Pd at the Σ5 (210)/[001] symmetric tilt GB in body-centred cubic Mo (one solute atom per 0.89 nm²) was studied in RPBE (remark: only its sign in r2SCAN was checked against measurements), where its Rice-Wang change in the work of separation per solute atom (negative if embrittling) (solute left where the cleavage finds it) equals -0.19 eV.

Within transition-state theory on ωB97M-V//r²SCAN+rVV10, the ligand transfer F* + GaCl3 → Cl* + GaFCl2, which hands Cl to a top Ga atom (originally bonded to 3 F and 2 O) on (010) surface of fluorinated β-Ga$_{2}$O$_{3}$, 11.6 F atoms/nm² (1.37 nm² cell) (remark: r2SCAN+rVV10 missed its lab check on barriers; a higher saddle may lie on the way; a lower path may exist; the products lie above the transition state; the surface is metastable, as it has a lower form) is found to have a log10 of the rate constant of crossing the barrier in s⁻¹ (from the adsorbed state, 150 °C) of 4.6, a log10 of the rate constant of crossing the barrier in s⁻¹ (from the adsorbed state, 250 °C) of 6.2 and a log10 of the rate constant of crossing the barrier in s⁻¹ (from the adsorbed state, 350 °C) of 7.3.

fluorinated m-HfO$_{2}$(-111) (18.3 F/nm²) with adsorbed NH$_{3}$ (coverage 0.76 per nm², intact) was studied in rev-vdW-DF2//r²SCAN+rVV10 (remark: not checked against measurements; the surface is metastable, as it has a lower form; a bond of the surface opens), where its adsorption energy (negative if bound) equals -1.23 eV.

The band of the antisymmetric N-H stretch of NH2 bonded to Hf and N (one mode per cell) at the reacting site after the step O-HfCl3* + N2H4 → O-HfCl2(NHNH2)* + HCl (earlier: HfCl4 binds at O-H and loses Cl as HCl) on OH-terminated α-cristobalite SiO$_{2}$(101) with 4.9 single Si-OH groups per nm² (1.6 nm² cell) was studied in r²SCAN+rVV10 (remark: not checked against measurements; the product may have lower forms), where its infrared intensity (per cell, field normal to the surface) equals 5.0 km/mol.